First-principles data

We ran HSE06-D3(BJ)//r2SCAN+rVV10 on the reaction O-H* + O-GaMe2* → (O)2GaMe* + CH4 (later ligand exchange; following O-H* + GaMe3 → O-GaMe2* + CH4; the grafted Ga is bonded to one O and one OH of the surface) on Si(100)-(2×1), with one OH and one H on each dimer, and every OH on the same side of the row (1.18 nm² cell) (remark: its k-points omit Γ, so the gap may be too wide) and found that its theoretical energy gap of the unreacted thin slab including surface states is 1.96 eV, its vacuum-referenced highest occupied level of the unreacted slab is -5.13 eV, its E_LUMO of the slab vs. vacuum (before the step) is -3.16 eV, its theoretical energy gap of the thin slab including surface states at the reaction's saddle point is 1.97 eV, its theoretical E_gap (thin slab, incl. surface states, after reaction, any gas product removed) is 1.96 eV and its E_HOMO − E_vac of the slab after the reaction step with any gaseous product removed is -4.89 eV.